DFT results

With r2SCAN, we obtain for the zirconium niobium carbide ZrNb₄C₄ (No. 87) a mass density of 7.34 g/cm3, an energy above the convex hull of competing phases of 41 meV per atom, an atomization energy per atom of 7.60 eV atom⁻¹ and a density of states at the Fermi level of 0.46 per eV per atom. With r2SCAN, we obtain for BaMg2Sb2 (P-3m1) a mass density of 4.38 g/cm3, an energy above the convex hull of competing phases of -112 meV per atom and an atomization energy per atom of 3.08 eV atom⁻¹. Measurements on BaMg2Sb2 (P-3m1) find a density of 4.47 g/cm³ (Al2CaSi2 type, X-ray density). With r2SCAN, we obtain for intermetallic Pt₂MnAl (No. 139) a mass density of 13.37 g/cm3, an energy above the convex hull of competing phases of 54 meV per atom, an atomization energy per atom of 5.42 eV atom⁻¹ and a density of states at the Fermi level of 0.25 per eV per atom. With r2SCAN, we obtain for the hafnium titanium nitride HfTi₄N₄ (No. 12) a mass density of 7.11 g/cm3, an energy above the convex hull of competing phases of 53 meV per atom, an atomization energy per atom of 6.68 eV atom⁻¹ and a density of states at the Fermi level of 0.57 per eV per atom. Calculations on the bismuth sulfide Bi₈S₃ (No. 166) with r2SCAN+rVV10 yield a mass density of 8.67 g/cm3, an energy above the convex hull of competing phases of 37 meV per atom, an atomization energy per atom of 2.86 eV atom⁻¹ and a density of states at the Fermi level of 0.06 per eV per atom. Calculations on HgCaSi₂P₄ (No. 82) with r2SCAN yield a mass density of 3.94 g/cm3, an energy above the convex hull of competing phases of 87 meV per atom and an atomization energy per atom of 3.57 eV atom⁻¹. Calculations on the copper aluminum selenide CuAl₂Se₄ (No. 121) with r2SCAN+rVV10 yield a mass density of 4.48 g/cm3, an energy above the convex hull of competing phases of 40 meV per atom, an atomization energy per atom of 3.94 eV atom⁻¹ and a density of states at the Fermi level of 0.56 per eV per atom. With r2SCAN, we obtain for the barium boride BaB₆ (No. 221) a mass density of 4.30 g/cm3, an energy above the convex hull of competing phases of -484 meV per atom and a density of states at the Fermi level of 0.02 per eV per atom. In experiments on it, the density is 4.35 g/cm³ (cubic). With r2SCAN, we obtain for zircon-type ScVO4 (I41/amd) a mass density of 3.78 g/cm3, an energy above the convex hull of competing phases of -55 meV per atom and an atomization energy per atom of 6.48 eV atom⁻¹. Measurements on it find a density of 3600 kg/m³. With r2SCAN, we obtain for wurtz-stannite GaCd₂AgS₄ a mass density of 4.70 g/cm3, an energy above the convex hull of competing phases of -1 meV per atom and an atomization energy per atom of 3.17 eV atom⁻¹. In the lab, it shows a density of 4.7557 g/cm³ (orthorhombic, X-ray density). Calculations on the samarium aluminum germanide SmAlGe (No. 109) with r2SCAN yield a mass density of 6.41 g/cm3, an energy above the convex hull of competing phases of -44 meV per atom and a density of states at the Fermi level of 0.05 per eV per atom. With r2SCAN, we obtain for intermetallic Sr₂Zn₇ (No. 166) a mass density of 5.98 g/cm3, an energy above the convex hull of competing phases of 46 meV per atom, an atomization energy per atom of 1.75 eV atom⁻¹ and a density of states at the Fermi level of 0.40 per eV per atom. With r2SCAN, we obtain for the titanium molybdenum carbide Ti₂Mo₂C₃ (No. 166) a mass density of 6.93 g/cm3, an energy above the convex hull of competing phases of 23 meV per atom, an atomization energy per atom of 6.84 eV atom⁻¹ and a density of states at the Fermi level of 0.46 per eV per atom. With r2SCAN, we obtain for the gadolinium tantalum oxide GdTa₇O₁₉ (No. 188) a mass density of 8.60 g/cm3, an energy above the convex hull of competing phases of -7 meV per atom and an atomization energy per atom of 7.41 eV atom⁻¹. With r2SCAN, we obtain for Cu5Sn (C2/m) a mass density of 9.20 g/cm3, an energy above the convex hull of competing phases of 48 meV per atom, an atomization energy per atom of 3.73 eV atom⁻¹ and a density of states at the Fermi level of 0.28 per eV per atom. With r2SCAN+rVV10, we obtain for AgKGeF₆ (No. 149) a mass density of 3.82 g/cm3, an energy above the convex hull of competing phases of 44 meV per atom and an atomization energy per atom of 4.02 eV atom⁻¹.